DFT results

α-cristobalite SiO2(101) with 4.9 single silanols per nm², C atom (bonded to 3 H and Al; one of 5 alike) of intact adsorbed Al2Me6, coverage 0.61 per nm² by PBEsol ΔSCF on r²SCAN+rVV10 geometries (remark: its lab check passed, but had no case like this; partly dissociated, with a bond stretched by over 18%) -> C 1s core-level binding energy (CLBE, from the surface's pre-adsorption vacuum level, aligned to one measured peak) 288.77 eV
neodymium-doped ZrO2, monoclinic P21/c polymorph, 6.25% cation-site substitution, 1.56% of O sites vacant as compensation, clamped to the polar phase's (111) plane at 0% biaxial strain, in its own lowest orientation, one quasi-random Zr30Nd2O63 cell by r²SCAN+rVV10 -> Z*(Nd), mean 4.18 e, Z*(Zr), mean 5.30 e, Z*(O), mean -2.66 e
amorphous In-Ga-Zn oxide (In:Ga:Zn = 1:1:4), In atom (bonded to 5 O and 1 H; to 5 O without the defect; 2.32 Å from the defect) at interstitial H (charge -1; as H on metal; nearest metals Ga at 1.5 Å, In at 2.3 Å, Zn at 2.5 Å, Zn at 2.5 Å and Zn at 3.1 Å) by HSE06 on r²SCAN geometries (remark: such values missed their lab check, which had only other elements; a learned potential made the glass; usually not the lowest form at this charge; includes a lasting rearrangement of the glass) -> ¹¹⁵In NQCC (C_Q) -147 MHz
C (Fd-3m), Ag on C's site, neutral, 3 unpaired electrons by DFT (r2SCAN) -> Ag displacement from the ideal lattice site 0.00 Å